Simulation summary

We ran PET-OMAD-S (machine-learned potential) on monoclinic Sr2WO5 (space group #15) and found that its bulk modulus B0 is 88 GPa.
When monoclinic TiSn3Se8 (space group #10) (+1.2% uniaxial strain parallel to [100]) is calculated with r²SCAN+D3(BJ), the density of states N(E) averaged over approximately EF ± 0.4 eV is 0.238 states/eV per atom, the strain energy per atom is 1.084 meV atom⁻¹ and the uniaxial tensile stress (negative in compression) is 1.098 GPa.
When monoclinic Mg2SiGeO6 (space group #12) is calculated with rigid-ion Morse (force field), the Hill shear modulus is 71.95 GPa, the Young's modulus (Voigt–Reuss–Hill average) is 193.1 GPa, the highest zone-center phonon frequency of the computed cell is 877.2 cm-1, the mixing energy relative to MgSiO3 and MgGeO3 in the Cmcm structure is 4.550 meV atom⁻¹, the VRH Poisson's ratio is 0.342 and the longitudinal sound speed in the polycrystalline material is 8.153 km/s.
When HfV3Ga2C2 (space group P3m1) is calculated with r2SCAN meta-GGA, the mean atomic volume is 12.9 Å3/atom.